Simulation summary

[GGA-PBEsol] nickel monosilicide in Pnma, no. 62, random distribution of Ge on the Si sublattice, defect-to-lattice-site ratio 6.2:100, corresponding to 12% of the silicon positions: shortest Ge–Ge distance = 2.73 Å, minimum interatomic distance r_min for Ge-Si pairs = 2.67 Å, minimum interatomic distance r_min for Ge-Ni pairs = 2.29 Å, shortest Si–Si distance = 2.62 Å, minimum interatomic distance r_min for Si-Ni pairs = 2.23 Å, shortest Ni–Ni distance = 2.59 Å